DFT results

Q: What does PBEsol give for tetragonal HfCo₄Ge₆ (I4̄2m)?
A: The K_0 is 157 GPa.

Q: What does PET-OMat-S (machine-learned potential) give for orthorhombic Sc₃RhNi₂Si₃ (Amm2)?
A: The K_0 is 136 GPa.

Q: What does MACE-MPA-0 (machine-learned potential) give for cubic Zn₃PbSe₄ (Pm3̄m)?
A: The K_0 is 63 GPa.

Task: estimate the r²SCAN result for tetragonal Ta₂NbSi₂ (P4/mbm).
Answer: K_0 217 GPa

Task: estimate the MACE-MPA-0 (machine-learned potential) result for Hf4AuGaN2 (P-6m2).
Answer: K_0 146 GPa

Task: estimate the r²SCAN result for RhGa4Al (I4/mcm).
Answer: K_0 103 GPa

Task: estimate the EAM (force field) result for trigonal PtPd₂Ag₃ (P3̄m1).
Answer: K_0 153 GPa

Q: What does PET-OMat-S (machine-learned potential) give for monoclinic VNiGe (P2₁/m)?
A: The K_0 is 167 GPa.

Task: estimate the MACE-MPA-0 (machine-learned potential) result for tetragonal MnFe₂PdNi₂ (P4mm).
Answer: K_0 138 GPa

Task: estimate the r2SCAN+D3(BJ) result for monoclinic InGaTeS (Pm).
Answer: K_0 29 GPa

Task: estimate the r²SCAN result for orthorhombic La₂RuFeSi₄ (Amm2).
Answer: K_0 114 GPa

Task: estimate the MACE-MPA-0 (machine-learned potential) result for triclinic Pt₄Cu₅Al (P1̄).
Answer: K_0 171 GPa

Task: estimate the PBEsol result for orthorhombic BaSe₃ (Cmcm).
Answer: K_0 21 GPa

Task: estimate the PET-OMat-S (machine-learned potential) result for Ca2La2Pd2CuAg (Cm).
Answer: K_0 48 GPa

Q: What does HSE06 give for Mg2GeO4 (Fd-3m)?
A: The K_0 is 180 GPa.
Measurements on it find a bulk modulus of 179 GPa (spinel, single crystal, 298 K, adiabatic).

Q: What does MEAM (force field) give for rhombohedral Pt₃Ni₄ (R3m)?
A: The K_0 is 227 GPa.